Relaxed structures from a DFT study of these cases:
- an Al dangling bond (backed by three N) with added OH near the interface of Si3N4 on the polar faces of Al0.25Ga0.75N
- an Al dangling bond (backed by three N) near the interface of Si3N4 on the polar faces of Al0.25Ga0.75N

They can include metastable forms and reference structures, such as a clean host or a free molecule. Learned potentials proposed many of the starting structures, and made any amorphous part.

A periodic cell (Al20Ga55H21N146OSi50), relaxed in r2SCAN:
293
Lattice="11.4786 0 0 -0.4415 11.4701 0 -0.3003 -0.2072 23.7841" pbc="T T T"
H 7.26 10.325 0.019
N 10.188 1.214 0.502
N 0.039 6.634 0.534
N 9.169 4.423 0.679
N 6.99 1.985 0.79
N 3.835 2.719 0.836
N 0.747 3.525 0.844
N 6.081 5.03 0.762
N 2.12 8.9 0.834
N 10.556 9.686 0.815
N 4.301 11.085 0.778
N 8.297 7.374 0.905
N 5.237 8.043 0.904
N 1.631 0.421 0.956
N 3.095 5.804 0.95
N 7.463 10.425 1.004
Ga 8.741 2.506 1.241
Ga 10.135 7.858 1.313
Al 9.243 10.971 1.31
Ga 6.532 0.28 1.419
Ga 3.358 0.896 1.43
Al 0.4 1.684 1.359
Ga 5.686 3.192 1.392
Ga 10.947 4.877 1.393
Ga 7.827 5.577 1.436
Al 4.758 6.269 1.443
Ga 1.784 7.049 1.364
Al 0.833 10.188 1.404
Ga 2.573 4.094 1.452
Ga 6.982 8.634 1.529
Ga 3.896 9.333 1.484
N 9.221 10.93 3.232
N 0.351 1.749 3.276
N 8.784 2.511 3.255
N 10.958 4.839 3.31
N 10.096 7.834 3.281
N 0.854 10.067 3.319
N 6.522 0.2 3.369
N 3.486 0.948 3.382
N 5.656 3.315 3.355
N 2.569 4.047 3.404
N 7.818 5.542 3.363
N 4.819 6.321 3.367
N 1.728 7.104 3.367
N 6.942 8.605 3.442
N 3.891 9.312 3.414
Ga 1.678 0.437 3.908
Ga 10.09 1.234 3.937
Ga 6.991 2.007 3.922
Ga 9.195 4.281 3.944
Al 3.036 5.82 3.913
Ga 10.54 9.639 3.919
Ga 3.897 2.746 3.981
Ga 0.798 3.512 3.961
Al 6.081 5.049 3.966
Ga -0.04 6.602 3.982
Ga 8.326 7.336 3.965
Al 5.21 8.069 4.003
Al 2.131 8.846 3.986
Ga 7.448 10.425 3.959
Ga 4.338 11.134 4.024
N 2.992 5.825 5.844
N 1.685 0.443 5.89
N 10.088 1.21 5.896
N 6.979 1.942 5.898
N 3.888 2.734 5.927
N 0.767 3.526 5.921
N 9.245 4.285 5.899
N 6.1 5.027 5.853
N -0.038 6.54 5.938
N 8.329 7.343 5.905
N 5.185 8.111 5.885
N 2.157 8.833 5.891
N 10.528 9.632 5.875
N 7.414 10.437 5.914
N 4.362 11.111 5.979
Al 6.54 0.195 6.52
Ga 8.751 2.484 6.504
Ga 5.662 3.243 6.524
Ga 2.562 4.033 6.514
Al 10.975 4.784 6.516
Ga 7.865 5.542 6.488
Ga 4.767 6.301 6.508
Al 1.714 7.075 6.482
Ga 10.106 7.854 6.523
Ga 6.969 8.624 6.494
Al 3.887 9.346 6.512
Ga 0.824 10.123 6.535
Ga 9.202 10.895 6.531
Ga 3.448 0.945 6.551
Ga 0.377 1.719 6.551
N 6.529 0.19 8.426
N 10.985 4.763 8.418
N 7.818 5.529 8.427
N 1.72 7.064 8.375
N 6.937 8.597 8.441
N 3.916 9.299 8.403
N 3.417 0.973 8.518
N 0.405 1.67 8.539
N 8.744 2.48 8.451
N 5.622 3.261 8.486
N 2.598 3.977 8.482
N 4.819 6.286 8.471
N 10.099 7.882 8.469
N 0.839 10.158 8.511
N 9.2 10.884 8.487
Ga 9.189 4.29 9.021
Al 6.101 5.007 9.047
Ga -0.045 6.576 9.02
Ga 8.306 7.333 9.009
Al 5.214 8.06 9.021
Al 1.716 0.414 9.147
Ga 10.062 1.204 9.089
Ga 6.965 1.971 9.082
Al 3.891 2.73 9.091
Ga 0.832 3.491 9.122
Ga 3.016 5.784 9.084
Ga 2.149 8.825 9.1
Ga 7.414 10.378 9.076
Ga 4.305 11.101 9.051
Ga 10.551 9.664 9.179
N 9.187 4.287 10.946
N 6.127 4.971 10.944
N -0.023 6.601 10.946
N 8.337 7.348 10.919
N 5.202 8.05 10.908
N 10.034 1.257 11.049
N 3.894 2.733 10.99
N 2.96 5.793 11.034
N 7.409 10.375 11.038
N 4.256 11.007 10.992
N 1.672 0.409 11.075
N 7.022 1.95 11.055
N 2.175 8.758 11.067
N 0.797 3.44 11.159
N 10.546 9.721 11.198
Al 0.312 1.642 11.531
Ga 10.951 4.836 11.524
Ga 6.45 0.137 11.592
Al 8.759 2.557 11.563
Ga 5.658 3.201 11.628
Ga 7.856 5.593 11.593
Ga 4.778 6.239 11.556
Ga 10.091 7.866 11.593
Ga 6.971 8.558 11.559
Al 3.921 9.227 11.605
Ga 3.479 0.928 11.677
Al 1.668 7.023 11.67
Ga 2.603 4.015 11.783
Ga 9.104 10.974 11.756
Ga 0.934 10.049 11.862
H 3.648 1.077 13.245
O 0.29 1.209 13.328
N 6.074 0.006 13.425
N 8.926 2.924 13.366
N 6.98 8.241 13.443
H 1.269 1.06 13.487
N 10.808 5.165 13.478
N 8.103 5.745 13.508
N 4.996 6.076 13.453
N 1.41 7.068 13.54
N 10.003 7.791 13.484
N 4.065 8.644 13.55
N 5.566 3.124 13.724
N 2.923 4.222 13.67
N 8.994 -0.043 13.775
N 1.573 9.721 13.79
H 6.539 3.388 13.926
H 0.061 4.578 13.857
Si 9.152 4.526 13.958
Si 8.406 7.401 14.017
H 4.248 9.577 13.955
H 0.359 3.01 14.128
Si -0.203 6.831 14.122
Si 5.493 7.583 14.052
Si 4.541 4.629 14.22
Si 2.393 8.268 14.307
H 9.297 10.949 14.341
Si 5.62 1.337 14.477
Si 8.803 1.697 14.544
Si 6.939 11.155 14.482
N 1.849 0.728 15.116
Si 0.124 1.075 15.139
N 7.257 1.369 15.148
N 0.594 3.163 15.104
Si 1.023 10.524 15.129
Si 2.219 3.834 15.169
N 10.802 10.849 15.416
N 9.2 4.282 15.629
N 10.111 1.778 15.654
N 3.451 2.724 15.724
N 8.48 7.876 15.706
N 4.718 0.453 15.802
N 5.683 7.65 15.762
N 6.593 10.163 15.793
N 4.698 4.855 15.945
N -0.375 6.794 15.86
N 2.786 8.046 16.011
Si 10.56 3.367 16.102
Si 3.118 1.152 16.167
H 9.081 5.105 16.211
N 1.928 5.203 16.245
Si 7.041 8.579 16.305
Si 9.851 7.678 16.744
Si 4.355 7.934 16.754
N 1.296 10.104 16.768
Si 5.295 10.85 16.81
Si 4.573 3.374 16.87
H 6.465 2.091 16.952
Si 0.48 5.737 17.003
Si 3.425 5.398 17.06
Si -0.382 10.52 17.136
N 4.237 9.573 17.388
N 11.067 4.171 17.488
Si 2.486 9.197 17.472
N 5.725 2.387 17.593
N 2.51 1.367 17.749
H 6.846 6.061 17.68
N 10.326 9.083 17.683
N 9.434 6.487 17.915
N 6.849 0.117 18.047
H 1.668 0.811 18.013
N 4.038 6.705 17.953
N 7.083 8.773 18.014
N 3.497 4.014 18.065
N 0.02 0.315 18.2
N 0.623 6.763 18.414
Si 7.969 6.031 18.632
Si 2.665 2.716 18.781
Si 7.381 10.367 18.757
Si 10.066 3.881 18.941
Si 5.912 1.29 19.024
N 9.639 2.216 19.066
N 8.376 4.47 19.208
Si 10.589 6.542 19.213
N 2.098 8.864 19.2
H 8.642 2.197 19.251
Si 10.377 0.682 19.366
Si 10.175 9.372 19.432
N 8.954 10.683 19.414
Si 6.503 8.129 19.576
Si 4.269 6.285 19.676
N 4.991 -0.067 19.825
Si 1.609 7.276 19.792
N 3.867 2.28 19.918
N 1.324 3.026 19.852
N 10.954 5.006 19.922
N 5.428 4.915 20.016
N 2.567 5.865 20.13
N 7.519 6.878 20.094
N 9.916 7.827 20.108
N 4.895 7.919 20.128
N 6.437 2.505 20.23
N 6.63 9.752 20.185
Si 7.105 4.108 20.292
N 2.155 0.329 20.401
Si 1.14 4.658 20.475
Si 1.712 10.079 20.457
Si 4.909 3.369 20.599
N -0.011 9.855 20.553
Si 3.782 0.742 20.652
Si 4.791 9.737 20.672
Si 1.124 1.583 20.936
N 10.992 0.916 21.103
H -0.377 10.666 21.066
Si 8.732 7.419 21.29
N 0.704 7.366 21.403
H 0.184 8.252 21.362
N 3.15 9.877 21.543
Si 7.277 10.106 21.772
N 8.364 0.301 22.041
N 7.344 4.361 22.037
N 0.781 4.834 22.188
N 9.559 6.055 22.196
N 8.226 8.762 22.178
N 4.091 0.956 22.332
N 4.503 3.652 22.253
N 5.544 10.151 22.278
H 7.557 0.833 22.387
Si 9.811 1.266 22.41
N 1.677 2.305 22.414
N 10.103 3.056 22.395
H 5.441 6.152 22.398
Si -0.157 6.25 22.485
Si 8.958 4.433 22.683
Si 5.754 4.764 22.789
Si 4.059 10.835 22.809
Si 3.424 2.418 22.898
Si 0.371 3.358 22.9
H 1.895 8.675 23.595
H 10.201 9.457 23.574
H 7.943 7.326 23.676
H 4.966 7.894 23.667

A periodic cell (Al20Ga55H21N146OSi50), relaxed in r2SCAN:
293
Lattice="11.4786 0 0 -0.4415 11.4701 0 -0.3003 -0.2072 23.7841" pbc="T T T"
H 7.269 10.318 0.015
N 10.196 1.202 0.472
N 0.041 6.633 0.539
N 9.174 4.41 0.68
N 6.99 1.982 0.778
N 3.831 2.717 0.834
N 0.748 3.523 0.838
N 6.09 5.03 0.768
N 2.125 8.899 0.832
N 10.562 9.682 0.812
N 4.303 11.08 0.775
N 1.635 0.418 0.94
N 3.101 5.807 0.941
N 8.302 7.372 0.914
N 5.243 8.043 0.903
N 7.467 10.424 0.999
Ga 8.741 2.499 1.237
Al 0.404 1.68 1.349
Ga 10.139 7.859 1.324
Al 9.248 10.97 1.304
Ga 6.535 0.28 1.417
Ga 3.358 0.895 1.432
Ga 5.688 3.191 1.392
Ga 10.951 4.875 1.397
Ga 7.835 5.574 1.442
Al 4.763 6.271 1.445
Ga 1.791 7.05 1.367
Al 0.839 10.189 1.403
Ga 2.578 4.099 1.452
Ga 6.985 8.633 1.535
Ga 3.901 9.331 1.488
N 8.789 2.516 3.246
N 9.227 10.938 3.223
N 0.357 1.755 3.265
N 10.964 4.847 3.307
N 10.102 7.842 3.284
N 0.861 10.075 3.314
N 6.526 0.207 3.363
N 3.49 0.955 3.378
N 5.661 3.322 3.35
N 2.575 4.058 3.399
N 7.824 5.549 3.364
N 4.824 6.33 3.366
N 1.735 7.113 3.364
N 6.947 8.613 3.443
N 3.896 9.32 3.413
Ga 1.684 0.445 3.91
Ga 10.096 1.242 3.933
Ga 6.995 2.014 3.922
Ga 9.201 4.288 3.943
Al 3.042 5.83 3.917
Ga 10.547 9.649 3.919
Ga 3.902 2.754 3.979
Ga 0.804 3.519 3.959
Al 6.086 5.057 3.968
Ga -0.033 6.611 3.984
Ga 8.332 7.344 3.97
Al 5.216 8.079 4.008
Al 2.137 8.856 3.988
Ga 7.454 10.434 3.959
Ga 4.344 11.143 4.026
N 2.999 5.845 5.843
N 1.694 0.458 5.884
N 10.095 1.227 5.887
N 6.984 1.957 5.893
N 3.896 2.751 5.92
N 0.774 3.544 5.914
N 9.251 4.302 5.892
N 6.106 5.043 5.854
N -0.031 6.559 5.935
N 8.335 7.36 5.907
N 5.191 8.129 5.888
N 2.165 8.851 5.89
N 10.536 9.649 5.87
N 7.42 10.454 5.911
N 4.37 11.127 5.977
Al 6.548 0.212 6.524
Ga 0.385 1.737 6.546
Ga 8.757 2.502 6.497
Ga 5.669 3.259 6.527
Ga 2.571 4.052 6.512
Al 10.98 4.803 6.513
Ga 7.873 5.558 6.492
Ga 4.774 6.32 6.513
Al 1.721 7.095 6.487
Ga 10.113 7.873 6.526
Ga 6.976 8.643 6.5
Al 3.893 9.364 6.518
Ga 0.831 10.142 6.538
Ga 9.209 10.911 6.528
Ga 3.456 0.964 6.551
N 6.539 0.214 8.429
N 8.748 2.507 8.436
N 10.988 4.792 8.408
N 7.827 5.553 8.429
N 1.727 7.094 8.377
N 6.945 8.624 8.444
N 3.922 9.327 8.408
N 3.429 1.001 8.512
N 0.419 1.697 8.52
N 5.63 3.284 8.486
N 2.615 4.007 8.471
N 4.827 6.315 8.473
N 10.107 7.91 8.468
N 0.847 10.185 8.51
N 9.21 10.906 8.477
Ga 9.198 4.31 9.024
Al 6.107 5.032 9.047
Ga -0.039 6.603 9.023
Ga 8.315 7.359 9.012
Al 5.222 8.089 9.027
Al 1.729 0.444 9.143
Ga 10.072 1.233 9.071
Ga 6.977 1.997 9.085
Al 3.898 2.757 9.095
Ga 0.845 3.523 9.108
Ga 3.022 5.813 9.088
Ga 2.154 8.855 9.11
Ga 7.428 10.406 9.082
Ga 4.313 11.132 9.059
Ga 10.56 9.692 9.184
N 6.128 5.001 10.941
N -0.017 6.638 10.947
N 8.345 7.379 10.921
N 5.211 8.086 10.914
N 10.049 1.297 11
N 3.901 2.765 10.997
N 9.193 4.308 10.951
N 2.964 5.838 11.036
N 7.433 10.41 11.046
N 4.267 11.046 11
N 1.707 0.443 11.063
N 7.031 1.98 11.059
N 0.823 3.494 11.101
N 2.178 8.805 11.078
N 10.559 9.755 11.205
Al 0.366 1.689 11.529
Ga 10.972 4.859 11.518
Ga 6.466 0.165 11.591
Al 8.776 2.572 11.562
Ga 5.665 3.232 11.629
Ga 7.861 5.618 11.58
Ga 4.782 6.272 11.555
Ga 10.099 7.899 11.601
Ga 6.985 8.594 11.563
Al 3.927 9.265 11.605
Ga 3.483 0.967 11.699
Al 1.67 7.069 11.675
Ga 9.139 11.035 11.75
Ga 2.6 4.054 11.784
Ga 0.941 10.119 11.871
O 0.095 1.425 13.229
H 3.728 1.128 13.284
H 10.701 1.831 13.332
N 6.08 0.011 13.421
N 8.972 2.912 13.389
N 6.979 8.268 13.448
N 10.807 5.181 13.452
N 8.08 5.751 13.495
N 5.001 6.107 13.453
N 1.394 7.151 13.548
N 9.991 7.8 13.493
N 4.056 8.693 13.554
N 5.563 3.144 13.72
N 2.941 4.272 13.664
N 8.996 0.007 13.82
N 1.57 9.835 13.814
H 6.532 3.393 13.948
H -0.004 4.512 13.873
Si 9.161 4.552 13.93
H 4.26 9.627 13.949
Si 8.393 7.402 14.007
Si 5.484 7.615 14.044
Si -0.211 6.831 14.118
Si 4.545 4.656 14.213
Si 2.38 8.347 14.316
Si 5.568 1.34 14.446
H 0.501 2.602 14.358
H 9.304 10.982 14.359
Si 6.936 11.185 14.489
Si 8.797 1.724 14.615
N 0.559 3.376 15.042
Si 2.172 3.898 15.138
Si 0.888 10.607 15.11
N 7.221 1.391 15.161
N 1.535 0.794 15.422
N 10.661 10.65 15.535
N 9.2 4.308 15.599
N 3.376 2.734 15.715
N 8.46 7.851 15.713
N 4.646 0.455 15.778
N 10.073 1.835 15.802
N 5.685 7.653 15.755
N 6.577 10.175 15.79
N 4.706 4.837 15.946
N -0.387 6.785 15.87
Si 10.617 3.452 16.045
N 2.808 8.044 16.004
Si -0.104 0.808 16.139
Si 3.024 1.176 16.168
H 9.023 5.101 16.2
N 1.952 5.259 16.257
Si 7.032 8.586 16.296
N 1.27 9.999 16.748
Si 4.54 3.347 16.845
Si 9.801 7.581 16.75
Si 4.368 7.929 16.75
Si 5.26 10.86 16.785
H 6.415 2.057 16.924
Si 0.497 5.751 17.012
Si 3.445 5.397 17.06
Si -0.375 10.196 17.152
N 4.239 9.573 17.394
N 11.064 4.216 17.481
Si 2.501 9.16 17.454
N 5.697 2.366 17.587
H 6.807 6.043 17.696
N 2.599 1.354 17.814
N 10.287 8.915 17.795
N -0.146 0.313 17.869
N 9.394 6.434 17.945
N 6.852 0.119 18.034
N 4.056 6.704 17.957
N 7.08 8.766 18.009
N 3.496 4.007 18.061
H 2.005 0.633 18.197
N 0.602 6.749 18.447
H 8.752 2.139 18.497
Si 7.924 5.992 18.652
Si 7.37 10.359 18.738
Si 2.668 2.74 18.805
Si 10.059 3.887 18.919
Si 5.92 1.278 19.014
N 9.64 2.205 18.991
N 8.351 4.428 19.201
Si 10.563 6.513 19.229
N 2.105 8.848 19.195
Si 10.36 0.683 19.281
N 8.974 10.67 19.367
Si 10.107 9.296 19.498
Si 6.497 8.126 19.575
Si 4.271 6.281 19.68
N 4.977 -0.055 19.814
N 1.287 3.031 19.826
Si 1.601 7.27 19.799
N 10.924 4.982 19.942
N 3.796 2.315 20.002
N 5.423 4.907 20.025
N 2.561 5.862 20.133
N 7.495 6.863 20.105
N 4.891 7.926 20.131
N 6.395 2.48 20.236
N 9.898 7.771 20.176
N 6.636 9.755 20.175
Si 7.107 4.047 20.299
N 2.138 0.32 20.374
Si 1.715 10.065 20.438
Si 1.12 4.657 20.474
N -0.031 9.889 20.455
Si 4.891 3.376 20.619
Si 3.77 0.748 20.655
Si 4.779 9.74 20.66
Si 1.123 1.598 20.912
N 10.984 0.936 21.002
H -0.391 10.702 20.971
Si 8.692 7.376 21.326
N 0.704 7.372 21.422
H 0.162 8.237 21.379
N 3.136 9.879 21.533
Si 7.259 10.097 21.773
N 8.364 0.286 22.015
N 7.347 4.324 22.038
N 0.773 4.832 22.188
N 9.544 6.033 22.221
N 8.205 8.75 22.179
N 4.07 0.945 22.335
N 4.508 3.653 22.276
N 5.529 10.151 22.264
H 7.56 0.831 22.35
Si 9.804 1.259 22.372
N 1.665 2.299 22.398
N 10.106 3.039 22.378
H 5.473 6.147 22.397
Si -0.165 6.245 22.503
Si 8.956 4.408 22.689
Si 5.765 4.756 22.799
Si 4.048 10.83 22.81
Si 3.421 2.417 22.898
Si 0.368 3.353 22.898
H 1.901 8.671 23.594
H 10.207 9.451 23.572
H 7.944 7.323 23.687
H 4.972 7.894 23.666

A periodic cell (Al20Ga55H21N146OSi50), relaxed in r2SCAN:
293
Lattice="11.4786 0 0 -0.4415 11.4701 0 -0.3003 -0.2072 23.7841" pbc="T T T"
H 7.267 10.313 0.017
N 10.197 1.197 0.475
N 0.042 6.627 0.541
N 9.173 4.404 0.682
N 6.99 1.977 0.778
N 3.832 2.712 0.835
N 0.749 3.518 0.839
N 6.089 5.024 0.768
N 2.125 8.894 0.833
N 10.562 9.677 0.813
N 4.304 11.076 0.777
N 1.635 0.413 0.939
N 3.102 5.802 0.939
N 8.303 7.367 0.916
N 5.243 8.038 0.904
N 7.467 10.419 1.001
Ga 8.74 2.494 1.241
Ga 10.139 7.853 1.327
Al 9.248 10.964 1.307
Ga 6.536 0.275 1.42
Ga 3.358 0.89 1.434
Al 0.405 1.674 1.352
Ga 5.689 3.185 1.395
Ga 10.951 4.869 1.399
Ga 7.835 5.569 1.444
Al 4.763 6.266 1.446
Ga 1.792 7.045 1.37
Al 0.839 10.184 1.405
Ga 2.579 4.095 1.454
Ga 6.986 8.628 1.538
Ga 3.901 9.326 1.49
N 8.789 2.511 3.248
N 9.227 10.933 3.224
N 0.358 1.75 3.267
N 10.964 4.842 3.309
N 10.102 7.837 3.286
N 0.861 10.071 3.316
N 6.528 0.202 3.366
N 3.491 0.95 3.379
N 5.662 3.317 3.352
N 2.576 4.053 3.4
N 7.824 5.544 3.365
N 4.824 6.325 3.367
N 1.736 7.107 3.365
N 6.947 8.608 3.446
N 3.897 9.315 3.414
Ga 1.684 0.44 3.913
Ga 10.097 1.237 3.935
Ga 6.997 2.009 3.927
Ga 9.201 4.283 3.947
Al 3.042 5.825 3.921
Ga 10.546 9.644 3.921
Ga 3.903 2.75 3.981
Ga 0.805 3.514 3.961
Al 6.087 5.053 3.97
Ga -0.033 6.606 3.987
Ga 8.332 7.339 3.973
Al 5.216 8.073 4.01
Al 2.138 8.85 3.989
Ga 7.455 10.43 3.963
Ga 4.345 11.138 4.027
N 2.999 5.84 5.846
N 1.694 0.454 5.885
N 10.096 1.222 5.887
N 6.987 1.953 5.896
N 3.897 2.747 5.922
N 0.775 3.541 5.914
N 9.252 4.297 5.896
N 6.107 5.039 5.855
N -0.03 6.554 5.937
N 8.336 7.356 5.909
N 5.192 8.124 5.889
N 2.166 8.845 5.89
N 10.535 9.645 5.871
N 7.422 10.45 5.914
N 4.372 11.122 5.978
Al 6.549 0.208 6.527
Ga 0.385 1.733 6.547
Ga 8.76 2.496 6.504
Ga 5.67 3.255 6.53
Ga 2.571 4.047 6.517
Al 10.982 4.798 6.517
Ga 7.873 5.553 6.495
Ga 4.774 6.315 6.516
Al 1.722 7.09 6.489
Ga 10.113 7.869 6.528
Ga 6.977 8.639 6.502
Al 3.894 9.36 6.519
Ga 0.831 10.136 6.537
Ga 9.211 10.909 6.534
Ga 3.458 0.959 6.55
N 6.541 0.211 8.43
N 8.754 2.501 8.444
N 10.991 4.787 8.412
N 7.827 5.55 8.431
N 1.727 7.089 8.379
N 6.946 8.621 8.447
N 3.923 9.323 8.409
N 3.431 0.996 8.509
N 0.418 1.695 8.517
N 5.633 3.28 8.488
N 2.614 4.002 8.476
N 4.828 6.31 8.475
N 10.107 7.905 8.47
N 0.846 10.178 8.504
N 9.212 10.907 8.483
Ga 9.2 4.307 9.026
Al 6.108 5.028 9.05
Ga -0.038 6.598 9.026
Ga 8.316 7.355 9.014
Al 5.223 8.085 9.029
Al 1.727 0.44 9.133
Ga 10.08 1.231 9.089
Ga 6.982 1.994 9.09
Al 3.9 2.751 9.096
Ga 0.843 3.515 9.119
Ga 3.022 5.808 9.089
Ga 2.154 8.851 9.11
Ga 7.431 10.404 9.086
Ga 4.315 11.128 9.059
Ga 10.56 9.688 9.183
N 9.194 4.31 10.95
N 6.128 4.996 10.945
N -0.017 6.636 10.949
N 8.344 7.378 10.923
N 5.211 8.081 10.916
N 1.701 0.434 11.035
N 10.06 1.296 11.025
N 3.904 2.759 10.996
N 2.964 5.834 11.038
N 7.437 10.41 11.049
N 4.272 11.042 10.999
N 7.04 1.978 11.062
N 0.818 3.486 11.117
N 2.179 8.801 11.08
N 10.558 9.751 11.202
Ga 10.968 4.858 11.525
Ga 6.468 0.165 11.592
Al 0.359 1.68 11.566
Al 8.79 2.576 11.578
Ga 5.668 3.222 11.627
Ga 7.861 5.617 11.582
Ga 4.782 6.266 11.556
Ga 10.099 7.898 11.602
Ga 6.985 8.595 11.563
Al 3.928 9.263 11.603
Ga 3.471 0.956 11.687
Al 1.669 7.065 11.677
Ga 2.601 4.047 11.78
Ga 9.143 11.033 11.76
Ga 0.938 10.121 11.855
H 3.626 1.089 13.265
O 0.201 1.343 13.253
N 6.092 0.02 13.427
N 8.943 2.94 13.388
N 10.789 5.2 13.453
N 8.072 5.767 13.499
N 4.999 6.104 13.456
N 9.99 7.817 13.497
N 6.976 8.278 13.451
N 1.393 7.144 13.55
N 4.055 8.69 13.557
N 5.57 3.135 13.734
N 2.94 4.266 13.661
N 9.02 -0.009 13.803
H 0.985 1.145 13.805
N 1.563 9.822 13.827
H 6.543 3.396 13.941
H -0.02 4.542 13.88
Si 9.144 4.561 13.938
Si 8.393 7.412 14.007
Si 5.486 7.613 14.043
H 4.257 9.624 13.951
Si -0.217 6.839 14.118
Si 4.543 4.651 14.215
H 0.353 2.71 14.281
Si 2.381 8.337 14.317
H 9.327 10.968 14.341
Si 5.635 1.351 14.468
Si 6.959 11.178 14.486
Si 8.857 1.713 14.566
N 0.53 3.404 15.023
Si 2.156 3.897 15.127
Si 0.888 10.567 15.139
N 7.276 1.381 15.156
N 1.54 0.778 15.398
N 9.191 4.322 15.608
N 10.665 10.642 15.559
N 3.358 2.736 15.715
N 8.462 7.853 15.717
N 4.67 0.469 15.778
N 10.08 1.836 15.807
N 5.687 7.651 15.756
N 6.587 10.173 15.791
N 4.701 4.834 15.947
N -0.387 6.792 15.874
Si 10.6 3.461 16.048
N 2.805 8.042 16.01
Si -0.116 0.802 16.159
Si 3.04 1.172 16.157
H 9.023 5.117 16.209
N 1.944 5.252 16.256
Si 7.033 8.584 16.298
Si 4.37 7.925 16.749
Si 4.533 3.345 16.843
Si 9.801 7.582 16.756
N 1.276 10.007 16.775
Si 5.272 10.86 16.784
H 6.429 2.076 16.936
Si 0.493 5.75 17.012
Si 3.437 5.393 17.059
Si -0.373 10.195 17.178
N 4.243 9.573 17.389
N 11.063 4.211 17.485
Si 2.51 9.153 17.466
N 5.695 2.371 17.587
H 6.808 6.042 17.698
N 2.599 1.345 17.8
N 10.29 8.911 17.809
N -0.143 0.314 17.882
N 9.395 6.433 17.95
N 6.854 0.12 18.037
N 4.052 6.7 17.957
N 7.08 8.765 18.012
N 3.488 4.003 18.06
H 2.051 0.604 18.211
H 8.759 2.133 18.486
N 0.603 6.745 18.45
Si 7.925 5.989 18.655
Si 7.37 10.357 18.741
Si 2.667 2.731 18.799
Si 10.057 3.884 18.923
Si 5.916 1.276 19.014
N 9.637 2.202 18.997
N 8.351 4.425 19.203
Si 10.564 6.509 19.233
N 2.109 8.842 19.202
Si 10.357 0.682 19.294
N 8.975 10.668 19.373
Si 10.105 9.29 19.512
Si 6.498 8.122 19.577
Si 4.271 6.275 19.68
N 4.976 -0.063 19.814
N 1.29 3.023 19.826
Si 1.602 7.263 19.804
N 10.926 4.977 19.945
N 3.803 2.304 19.989
N 5.422 4.902 20.022
N 2.562 5.855 20.135
N 7.495 6.859 20.108
N 4.891 7.921 20.131
N 6.395 2.475 20.237
N 9.899 7.765 20.184
N 6.637 9.751 20.178
Si 7.107 4.042 20.3
N 2.139 0.314 20.371
Si 1.716 10.059 20.444
Si 1.122 4.65 20.475
N -0.03 9.883 20.463
Si 4.89 3.37 20.616
Si 3.772 0.741 20.655
Si 4.78 9.735 20.662
Si 1.125 1.593 20.914
N 10.985 0.931 21.008
H -0.388 10.7 20.976
Si 8.691 7.369 21.331
N 0.706 7.365 21.425
H 0.165 8.23 21.384
N 3.137 9.874 21.537
Si 7.259 10.092 21.776
N 8.364 0.281 22.018
N 7.346 4.319 22.038
N 0.774 4.825 22.189
N 9.543 6.026 22.223
N 8.204 8.745 22.181
N 4.071 0.941 22.334
N 4.505 3.648 22.272
N 5.529 10.147 22.265
H 7.56 0.826 22.354
Si 9.804 1.254 22.38
N 1.666 2.294 22.399
N 10.106 3.034 22.38
H 5.471 6.14 22.396
Si -0.164 6.238 22.506
Si 8.955 4.402 22.692
Si 5.763 4.75 22.799
Si 4.048 10.826 22.814
Si 3.421 2.412 22.899
Si 0.368 3.347 22.901
H 1.902 8.665 23.596
H 10.208 9.445 23.573
H 7.944 7.318 23.689
H 4.973 7.889 23.667
